Within DFT-PBEsol, a neutral Se vacancy (site 2 of 3) in a sheet of Hf2Pt2S3Se5 (36-atom cell) (remark: doubtful) is found to have an electron affinity of 4.81 eV.

The (010) surface of IrSb2 (#14) (slab thickness = 13.1 Å) was studied in HSE12, where its theoretical smallest direct gap equals 0.709 eV.

Within SevenNet-l3i5+D3(BJ) (machine-learned potential), a neutral O vacancy (4-fold site) in Sr2ZrTiO6 (C2/m) (30-atom cell, from the pure elements) is found to have a formation energy of 6.12 eV.

Within optB88-vdW, a two-dimensional (2D) nanosheet of Pt2Se5TeZr (#8) (3 monolayers) (remark: doubtful) is found to have an electron affinity of 4.52 eV.

The point defect Vac_Ta (q = 0) (site 1 of 3) in C8Nb3Ta4V (#10) (32-atom cell, μi = μi(pure element)) was studied in DFT-PBEsol, where its formation energy equals 4.71 eV.

Within HSE12s, the (11-20) surface of Br6NaRb2Rh (#164) (slab thickness = 11.0 Å) is found to have a theoretical smallest direct gap of 3.122 eV.

The point defect Co_Fe (q = 0) (next to 8 Fe) in CoFe6Ni (#166) (32 atoms per supercell) was studied in DFT-PBEsol, where its density of states within about 0.4 eV of the Fermi level equals 0.899 states/eV per atom, its spin polarisation near the Fermi level equals -33.61 %, its net spin moment of the cell equals 70.46 μB and its largest spin moment on one atom equals 2.696 μB.

Ba2Br2CNP (#8) was studied in r2SCAN50, where its theoretical band gap equals 6.01 eV.

Within PBEsol+D3(BJ), a two-dimensional (2D) nanosheet of ordered GaTe0.5Se0.5 (#12) (2 monolayers) is found to have a hole mass (harmonic mean over directions) of 1.756 m_e.

Within PET-OMat-S (machine-learned potential), Sc5AsTe5 (C2/m) is found to have a lowest optical phonon at the zone centre (negative if imaginary) of 54.62 cm⁻¹.

Within DFT-HSE06, the (001) surface of Ta2WO6 (P42/mnm) (4.2 Å film) is found to have a work function of 2.82 eV.

Within HISS, the (11-20) surface of Cu3Ni2Ru2 (#160) (slab thickness = 5.1 Å) (remark: doubtful: the cells may be in different spin or electronic states, so their differences needn't come from the stated change) is found to have a density of states within about 0.2 eV of the Fermi level of 0.396 states/eV per atom.